First-principles data

BaCaGa4O8 (Imm2, no. 44), electron trapped by its own lattice distortion | r²SCAN (remark: no self-trapped carrier was found) | stabilisation energy of the self-trapped state 0.00 eV
Na3Sn2ClF6 (R-3c), self-trapped electron | r²SCAN | stabilisation energy of the self-trapped state 0.79 eV | Ec − Et 2.06 eV | lattice deformation energy 1.27 eV
Li5La5Si4N12 (P-4b2, no. 117), self-trapped hole polaron | r²SCAN | stabilisation energy of the self-trapped state 0.30 eV | energy level above the valence band maximum 0.76 eV | lattice deformation energy 0.46 eV | hopping barrier 0.10 eV
Pb4O(BO3)(PO4) (P2_1/c, no. 14), self-trapped hole polaron | r²SCAN | stabilisation energy of the self-trapped state 0.51 eV | energy level above the valence band maximum 1.50 eV | lattice deformation energy 0.99 eV | hopping barrier 0.21 eV